DFT results

[r2SCAN+rVV10] GaN(10-10) with Ga–F and N–H capping, one per top atom, after 2.0 N per nm² have each given way to 3 F, lateral cell area of 0.99 nm² (remark: a rebuilt layer, which a real surface needn't reach): mean Bader charge before the modification (surface Ga bonded to 1 F of the added atoms) = 1.71 e, mean Bader charge after the modification (surface Ga bonded to 1 F of the added atoms) = 1.79 e, mean length of the intact back bonds to N before the modification (surface Ga bonded to 1 F of the added atoms) = 1.942 Å, mean length of the intact back bonds to N after the modification (surface Ga bonded to 1 F of the added atoms) = 1.908 Å